{"formula": "hexafluorobutadiene adsorbed on bare MgO(100)", "case": "coverage 0.71 per nm², reacted: split into C4F5 (on Mg and O) and F (on Mg), 1 C-F bond opened", "xc": "ωB97M-V//r2SCAN+rVV10", "remark": "not checked against measurements; other products may be lower", "energy of reactive adsorption from the gas phase, negative for exothermic adsorption [eV]": -2.83}
{"formula": "polar orthorhombic (Pca21) HfO2 with Y on 9.38% of the cation sites and V on 9.38% of the cation sites", "case": "stress-free, one quasi-random Hf26Y3V3O64 cell", "xc": "LDA", "remark": "not checked against measurements", "cell parameter a [angstrom]": 5.221, "cell parameter b [angstrom]": 4.972, "unit-cell edge c [angstrom]": 5.021}